We ran AM05+SOC on WCuAl in P3_112, trigonal and found that its calculated energy band gap is 0.0 eV. When ordered Hg0.25Zn0.5Cd0.25S0.25Se0.75 in Cm, monoclinic is calculated with SevenNet-0 (machine-learned potential), the mean atomic volume is 26 Å3/atom. We ran HSE06 hybrid DFT on YAgSn2S4 in P2/m, monoclinic (uniaxially strained by -2% along [001]) and found that its calculated energy band gap is 1.0 eV. We ran r2SCAN-L on Na2CdSiS2Se2 in Fmm2 (remark: doubtful: it includes the strain energy of another functional's geometry) and found that its E_f is -0.9 eV/atom. We ran PET-MAD-S 1.6 (machine-learned potential) on NaIrTe2 in R3m, rhombohedral and found that its mean atomic volume is 26 Å3/atom. We ran SevenNet-l3i5+D3(BJ) (machine-learned potential) on ordered Sr0.8Ba0.2S in I4/mmm, tetragonal and found that its mean atomic volume is 28 Å3/atom. When MnNi5Sn2N2 in I4/mmm, tetragonal is calculated with r2SCAN meta-GGA, the E_f is -0.1 eV/atom. When LuScO2S in P4mm, tetragonal (keeping the LaScO2S lattice) is calculated with r2SCAN meta-GGA, the low-frequency dielectric constant is 40. When NaNO3 in Pmmn is calculated with DFT-LDA, the calculated energy band gap is 2.7 eV. When CsKPdICl3 in Pm, monoclinic is calculated with r2SCAN+rVV10, the calculated energy band gap is 1.4 eV. When Cd4Al2AsPN8 in Pm is calculated with mBEEF, the mean atomic volume is 13 Å3/atom. When AlB4N5 in I-4m2, tetragonal is calculated with PBEsol+D3(BJ) (remark: doubtful: it includes the strain energy of another functional's geometry), the E_f is -1.3 eV/atom.